Simulation summary

We ran LDA on WAs (I41md) and found that its DOS near E_F (about ±0.2 eV) is 0.628 states/eV per atom and its ⟨v_F⟩ is 4.128 10⁵ m/s.
When HfZrCSe (R3m) (-2.4% biaxial strain parallel to (0001)) is calculated with SevenNet-0 (machine-learned potential), the strain energy per atom is 14.31 meV atom⁻¹ and the average of the two in-plane principal stresses (tension taken as positive) is -5.952 GPa.
When a sheet of MoSe2 (on the lattice of MoS2) is calculated with HSE06, the calculated E_g^dir is 2.627 eV.
We ran PBEsol on Ti8Al4CN3 (P-3m1) (+1% biaxial strain parallel to (0001)) and found that its DOS near E_F (about ±0.4 eV) is 0.446 states/eV per atom, its strain energy per atom is 2.533 meV atom⁻¹ and its average of the two in-plane principal stresses (tension taken as positive) is 3.136 GPa.
We ran PET-OMat-S (machine-learned potential) on ilmenite-type zinc tin trioxide (+3% biaxial strain parallel to (0001)) (remark: without LO-TO splitting) and found that its highest optical phonon frequency at Γ is 552 cm^-1.
We ran PBEsol on Y6InAlN8 (C2/m) (+1.5% uniaxial strain along [100]) and found that its lowest optical-branch frequency at the BZ center (negative for an imaginary mode) is -37.76 cm^-1.
We ran PBE on wurtzite indium monoarsenide (P63mc) (+1.5% biaxial strain parallel to (0001)) and found that its strain perpendicular to the (0001) plane is -0.781 %.
We ran LDA on ZrSnHf2Si2O12 (C2) (ε_[010] = -2%, uniaxial) and found that its strain energy per atom is 1.022 meV atom⁻¹ and its uniaxial stress σ (positive in tension) is -0.756 GPa.
When CaSrZr2O6 (P4/mmm) (under an applied pressure of 5 GPa) is calculated with rigid-ion Morse (force field), the atomic volume is 14 Å³/atom.
When RuNiSi2 (P21) (ε_[001] = +0.8%, uniaxial) is calculated with MACE-MPA-0+D3(BJ) (machine-learned potential), the atomic volume is 12 Å³/atom.
We ran PBEsol on In2Ga3AlSb6 (Pmm2) (-1.2% biaxial strain parallel to (100)) (remark: doubtful) and found that its strain energy per atom is 2.510 meV atom⁻¹.
We ran PET-OMAD-S (machine-learned potential) on In2Ga2Al3Sb7 (I-4m2) and found that its heat of formation is -0.1 eV atom⁻¹.
When Al2TaNbO8 (P2) is calculated with PBE0@PBE, the calculated VBM–CBM gap is 6.0 eV.
When silver monoiodide (AgI) (Pm-3m) is calculated with MS2, the calculated VBM–CBM gap is 0.3 eV. Measurements on AgI (phase not stated) find a band gap of 2.8 eV (direct).
When CaPdCoAs2 (P-4m2) is calculated with PBE, the cell length a is 4.169 Å, the c-axis length is 10.46 Å, the theoretical density is 6.490 g/cm^3 and the mean NN distance is 2.620 Å.
When wurtzite magnesium telluride (P63mc) (-1% biaxial strain parallel to (0001)) is calculated with PBEsol, the orientationally averaged electronic relative permittivity ε_r,∞ is 5.571, the long-wavelength index of refraction (isotropic average) is 2.360 and the birefringence Δn (n_e − n_o) is 0.028.
When wurtzite CdS (P63mc) (at 1 GPa) is calculated with PBEsol, the calculated E_g^dir is 1.117 eV. In the lab, CdS (wurtzite, P63mc) at ambient pressure shows a band gap of 2.5 eV.
We ran mBJ on GeC3O8 (C2) (+1% uniaxial strain along [100]) and found that its average electron effective mass is 1.07 m₀.
When YHfCoNi (Pmc21) (ε_[100] = +2.4%, uniaxial) is calculated with PBE, the longest Ni–X distance (X = first-shell neighbor) is 2.827 Å and the average transverse strain is -1.110 %.
We ran LDA on SnHf2MoS8 (P3m1) (remark: doubtful: it includes the strain energy of another functional's geometry) and found that its heat of formation is -1.1 eV atom⁻¹.
When orthorhombic perovskite strontium zirconium trioxide (Pnma) is calculated with MACE-MPA-0 (machine-learned potential), the Voigt–Reuss–Hill shear modulus is 81.55 GPa, the VRH-averaged elastic modulus E is 206.7 GPa, the Poisson's ratio (Voigt–Reuss–Hill average) is 0.268, the isotropic aggregate V_P is 6.999 km s⁻¹, the polycrystalline transverse sound velocity is 3.943 km s⁻¹ and the Debye temperature Θ_D from the average sound velocity is 537.3 K. Measurements on it find a Young's modulus of 170 GPa (perovskite) and a Poisson's ratio of 0.25.
When Ni6GaAl (P4/mmm) (under an applied pressure of 1.5 GPa) is calculated with PBEsol, the cell length a is 3.515 Å, the c-axis length is 7.034 Å, the theoretical density is 8.578 g/cm^3 and the mean NN distance is 2.484 Å.
We ran LDA on MgPbSSe (P3m1) and found that its directional harmonic mean hole mass ⟨1/m_h*⟩⁻¹ is 0.571 m₀, its elastic stiffness constant C11 is 48.37 GPa, its elastic stiffness constant C12 is 33.60 GPa, its elastic stiffness constant C13 is 39.11 GPa and its elastic stiffness constant C33 is 65.95 GPa.
When GeSi3C (Cm) (under biaxial strain of +3% in the (001) plane, other dimensions fixed) is calculated with PBE, the DOS near E_F (about ±0.2 eV) is 0.038 states/eV per atom.